* Ni2MnGa(101) (I4/mmm), a half layer of Mn termination above Ni: r2SCAN azimuthally averaged tensile surface stress 1.8 N/m
* SrZn2Sn2 (P21/m), (100) surface, ending in Sn over SrZnSn: r2SCAN azimuthally averaged tensile surface stress 1.4 N/m
* NiAs-type MnSb(10-12) (P63/mmc), Sb termination above 2 Mn: r2SCAN azimuthally averaged tensile surface stress 1.1 N/m
* Au(211) (Im-3m), Au termination above Au: r2SCAN azimuthally averaged tensile surface stress 0.5 N/m
* La2NiBi (Pnma), (101) surface, ending in Bi over La: r2SCAN+rVV10 azimuthally averaged tensile surface stress 0.7 N/m
* Bi2Mg4O9(0001) (P-3c1), Mg termination above 3 O: r2SCAN azimuthally averaged tensile surface stress -2.3 N/m
* BaRu2P2(101) (I4/mmm), P termination above Ru: r2SCAN azimuthally averaged tensile surface stress 0.9 N/m
* La2WO6(010) (Pmn21), O termination above 2 O: r2SCAN azimuthally averaged tensile surface stress 0.9 N/m